HSE06 predicts that Ti substituting for Si close to the interface of SiO$_2$ with the polar 4H-SiC surfaces (1.3 Å into the 4H-SiC from interface 2, the C face, (000-1), of 4H-SiC against SiO2, at a site bonded to 4 C) (remark: one site in one model; a metastable level; includes a wider rearrangement of the stack; its depth differs with its charge) has a -1/-2 trap level above the valence band edge of 4H-SiC of 2.38 eV, an ε(-1/-2) relative to the conduction band minimum of 4H-SiC, measured downward of 0.75 eV, a -1/-2 CTL referenced to the VBM of amorphous SiO$_2$ of 4.75 eV and a (-1/-2) charge transition level below the CBM of amorphous SiO$_2$ of 2.72 eV.